| crystal | space group | case | functional | remark | result |
|---|---|---|---|---|---|
| bare m-ZrO2(-111) surface | - | surface O atom (bonded to 2 Zr, and to C of the adsorbate; 0.1 Å above the adsorbate-free surface's top heavy atom) beside intact adsorbed hexafluorobutadiene, coverage = 0.75/nm2 | r²SCAN on r²SCAN+rVV10 geometries | at best metastable, as a reacted form is lower | ground-state Bader charge of O -1.30 e; Bader charge of O with the core hole (hole charge included) -0.76 e |
| baddeleyite-type HfO2 | - | vacancy-Nb pair (V_O–Nb_Hf), charge state +1, at the O site coordinated by 4 Hf at 2.14–2.25 Å | r2SCAN | the vacancy's electrons may be shared out unevenly | QTAIM charge of a single O atom 2.0 Å away from the defect centre -1.28 e; QTAIM charge of a single O atom 2.1 Å away from the defect centre -1.34 e; QTAIM charge of a single O atom 2.2 Å away from the defect centre -1.35 e; QTAIM charge of a single O atom 2.4 Å away from the defect centre -1.23 e; ⟨q_Bader⟩ over 2 Hf atoms at 2.7 Å from the defect centre 2.52 e; QTAIM charge of a single O atom 2.7 Å away from the defect centre -1.32 e |
| (101) face of alpha-cristobalite SiO2 carrying 4.9 hydroxyls per square nanometre as single silanols | - | O atom (in C2H6O2Sb; bonded to H and Sb; accepting an H bond from O, donating an H bond to O) of the adsorbed product of the step O-Sb(OEt)2* + H2O → O-Sb(OH)(OEt)* + EtOH (earlier: Sb(OEt)3 binds at O-H and loses OEt as EtOH), coverage = 0.61/nm2 | r²SCAN on r²SCAN+rVV10 geometries | the product may have lower forms; less sure, as electrons probably drifted into a level that the hole pulls down | Bader charge of O with the core hole (hole charge included) -0.79 e; ΔN_Bader of the adsorbate (core-hole state minus ground state, overestimates charge transfer) 0.17 |
| bare TiN(100) | - | O atom (in C4H10O3P; bonded to H and P) of reacted BuPO3H2 (split into C4H10O3P (on Ti) and H (on Ti)), coverage 0.56 per nm² | r²SCAN on r²SCAN+rVV10 geometries | other products may be lower | ground-state Bader charge of O -1.46 e |
| cubic Sc2O3 | - | Zr-Zr pair (Zr_Sc–Zr_Sc), charge state -2, at the Sc site coordinated by 6 O at 2.08–2.16 Å | r2SCAN | - | QTAIM charge of a single O atom 1.4 Å away from the defect centre -1.39 e; QTAIM charge of a single O atom 2.6 Å away from the defect centre -1.39 e; QTAIM charge of a single Sc atom 2.7 Å away from the defect centre 1.98 e; ⟨q_Bader⟩ over 3 O atoms at 2.8 Å from the defect centre -1.38 e; ⟨q_Bader⟩ over 2 O atoms at 2.9 Å from the defect centre -1.42 e; QTAIM charge of a single Sc atom 2.9 Å away from the defect centre 1.91 e |
| amorphous Al2O3 capacitor with TiN(001) electrodes | - | added O atom (bonded to 2 Al at 1.86 to 1.91 Å and 1 Ti at 1.97 Å; 1.9 Å into the amorphous Al2O3 from the electrode's outer plane) at interstitial O (1.9 Å into the amorphous Al2O3 from the electrode's outer plane) in a stack | r2SCAN | one small model of the interface; the stack has a lower, rebuilt form; includes a wider rearrangement of the stack | ground-state Bader charge of O -1.56 e; electron gain on the core-hole atom in bands within about 1 eV of the Fermi level -0.01 |
| bare GaN(10-10) | - | O atom (bonded to 2 O) of intact adsorbed O3, coverage 1.01 per nm² | r²SCAN on r²SCAN+rVV10 geometries | at best metastable, as a reacted form is lower | ground-state Bader charge of O -0.08 e |
| MoSi2 | I4/mmm | O interstitial migration, highest-energy TS for 3D migration, O neighbors: 2 Si | r2SCAN | - | q_Bader(O) -1.72 e; volume of the O atom's Bader basin 9.1 Å³ |
| MgO | - | H-Ga pair (H_i–Ga_Mg), charge 0, atom: O with 5 Mg at 1.92 to 2.18 Å, 2.0 Å from the defect | r2SCAN | - | ground-state Bader charge of O -1.63 e; change in O Bader charge relative to the perfect crystal 0.04 e |
| TiTaN2 | I41/amd | oxygen trapped by the tantalum vacancy, O with 1 Ti, 2 Ta, 3 N neighbours, one Ti relocated from its own site to a site of Ta | r2SCAN | the real crystal is probably full of vacancies, unlike this ideal one | q_Bader(O) -1.05 e; volume of the O atom's Bader basin 9.0 Å³ |
| clean Pt(111) | - | O atom (in CO; bonded to C; one of 2 alike) of the adsorbed product of the step W(CO)5* → W(CO)4* + CO* (earlier: W(CO)6 dissociates at its bond to CO), coverage = 0.94/nm2 | r²SCAN on r²SCAN+rVV10 geometries | the program warned about the relaxation's electronic state; the product may have lower forms | ground-state Bader charge of O -1.09 e; Bader charge of O with the core hole (hole charge included) -0.71 e; ΔN_Bader of the adsorbate (core-hole state minus ground state, overestimates charge transfer) 0.91 |
| clean a-InGaZnO4 slab | - | surface O atom (bonded to Ga and In, and to In of the adsorbate; 0.1 Å below the adsorbate-free surface's top heavy atom) beside adsorbed InCp (with a ligand detached from its metal), coverage = 0.86/nm2 | r²SCAN on r²SCAN+rVV10 geometries | one small patch, and a learned potential made the glass; partly dissociated, with a bond stretched by over 18% | ground-state Bader charge of O -1.25 e; Bader charge of O with the core hole (hole charge included) -0.78 e |
| hexagonal La2O3 | P-3m1 | Hf on La's site next to a vacancy of O, charge +3, on the O site with 4 La at 2.37 to 2.45 Å, atom: O with 1 Hf at 2.15 Å and 4 La at 2.64 to 2.83 Å, 2.2 Å from the defect | r2SCAN | - | ground-state Bader charge of O -1.41 e; change in O Bader charge relative to the perfect crystal 0.03 e |
| cubic Y2O3 | - | H-Ca pair (H_i–Ca_Y), q = 0, Y site (6 × O, 2.28 Å) | r2SCAN | - | QTAIM charge of a single O atom 1.4 Å away from the defect centre -1.43 e; QTAIM charge of a single O atom 2.2 Å away from the defect centre -1.46 e; QTAIM charge of a single O atom 2.3 Å away from the defect centre -1.46 e; QTAIM charge of a single Y atom 2.9 Å away from the defect centre 2.20 e; ⟨q_Bader⟩ over 2 O atoms at 2.9 Å from the defect centre -1.46 e; QTAIM charge of a single O atom 3.0 Å away from the defect centre -1.47 e |
| bare Al(111) | - | O atom (bonded to Ru) of intact adsorbed RuO4, coverage 0.91 per nm² | r²SCAN on r²SCAN+rVV10 geometries | at best metastable, as a reacted form is lower; a charge-transfer final state, so the main line may lie higher | Bader charge of O with the core hole (hole charge included) -0.51 e; ΔN_Bader of the adsorbate (core-hole state minus ground state, overestimates charge transfer) 0.89 |
| monoclinic Ga2O3 | - | Zr-N pair (Zr_Ga–N_O), q = 0, sites: O (4 Ga at 1.87–2.07 Å) and Ga (6 O at 1.94–2.07 Å) | r2SCAN | - | QTAIM charge of a single O atom 2.2 Å away from the defect centre -1.31 e; QTAIM charge of a single O atom 2.3 Å away from the defect centre -1.34 e; QTAIM charge of a single Ga atom 2.3 Å away from the defect centre 1.95 e; QTAIM charge of a single O atom 2.4 Å away from the defect centre -1.32 e; QTAIM charge of a single Ga atom 2.4 Å away from the defect centre 1.94 e; QTAIM charge of a single O atom 2.5 Å away from the defect centre -1.34 e |
| monoclinic HfO2(010) between Pt(111) electrodes | - | O atom (bonded to 4 Hf at 2.14 to 2.25 Å; 3.6 Å from the defect's centre; 4.2 Å into the monoclinic HfO2(010) from the electrode's outer plane) at F on O's site (2.4 Å into the monoclinic HfO2(010) from the electrode's outer plane) in a stack | r2SCAN | one small model of the interface | ground-state Bader charge of O -1.35 e; electron gain on the core-hole atom in bands within about 1 eV of the Fermi level 0.00 |
| bare θ-TaN(0001), ending in Ta | - | O atom (in C5HF6O2; bonded to C, and to 3 Ta of the surface; one of 2 alike) of reacted hexafluoroacetylacetone (enol) (split into C5HF6O2 (on Ta) and H (on Ta)), coverage 1.12 per nm² | r²SCAN on r²SCAN+rVV10 geometries | the surface is metastable, as it has a lower form; other products may be lower | ground-state Bader charge of O -1.18 e; Bader charge of O with the core hole (hole charge included) -0.75 e; ΔN_Bader of the adsorbate (core-hole state minus ground state, overestimates charge transfer) 0.62 |
| clean Pd(111) | - | O atom (bonded to H and C; donating an H bond to O) of intact adsorbed hexafluoroacetylacetone (enol), coverage = 0.95/nm2 | r²SCAN on r²SCAN+rVV10 geometries | - | ground-state Bader charge of O -1.20 e; Bader charge of O with the core hole (hole charge included) -0.77 e; ΔN_Bader of the adsorbate (core-hole state minus ground state, overestimates charge transfer) 0.69 |
| Ge(100)-(2×1) with the dangling bond of every dimer atom saturated by one Cl | - | O atom (in O4Ru; bonded to Ru) of reacted RuO4 (inserted into a surface bond), coverage = 0.78/nm2 | r²SCAN on r²SCAN+rVV10 geometries | other products may be lower | ground-state Bader charge of O -0.56 e |
| ordered Hf0.5Zr0.5O2 | Pc | Sr-N pair (Sr_Hf–N_O), ferroelectric orthorhombic phase with alternating (001) planes of Hf and Zr, q = -1, at the O site neighboring 2 Hf at 2.12–2.24 Å and 2 Zr at 2.15–2.26 Å | r2SCAN | - | QTAIM charge of a single O atom 2.3 Å away from the defect centre -1.32 e; QTAIM charge of a single O atom 2.4 Å away from the defect centre -1.33 e; QTAIM charge of a single Hf atom 2.6 Å away from the defect centre 2.58 e; QTAIM charge of a single Zr atom 2.6 Å away from the defect centre 2.59 e; Bader charge of one O atom 2.7 Å from the defect center (lower value of the 2 types at that distance) -1.30 e; net Bader charge of one oxygen atom located 2.7 Å from the center of the defect, for the higher-valued of 2 kinds of site there -0.98 e |
| clean a-Al2O3 slab | - | surface O atom (bonded to 3 Al; 2.8 Å below the adsorbate-free surface's top heavy atom) beside intact adsorbed pyridine, coverage = 0.90/nm2 | r²SCAN on r²SCAN+rVV10 geometries | one small patch, and a learned potential made the glass; a bond of the surface opens | ground-state Bader charge of O -1.66 e; Bader charge of O with the core hole (hole charge included) -0.94 e |
| bare anatase TiO2(101) | - | O atom (bonded to Ru; one of 2 alike) of intact adsorbed RuO4, coverage 0.86 per nm² | r²SCAN on r²SCAN+rVV10 geometries | less sure, as electrons probably drifted into a level that the hole pulls down | Bader charge of O with the core hole (hole charge included) -0.36 e; ΔN_Bader of the adsorbate (core-hole state minus ground state, overestimates charge transfer) 0.51 |
| rhombohedral LaAlO3 | R-3c | H-Hf pair (H_i–Hf_Al), charge 0, atom: O with 1 Al at 1.85 Å, 1 Hf at 2.07 Å and 3 La at 2.33 to 3.12 Å, 2.1 Å from the defect | r2SCAN | - | ground-state Bader charge of O -1.42 e; change in O Bader charge relative to the perfect crystal 0.13 e |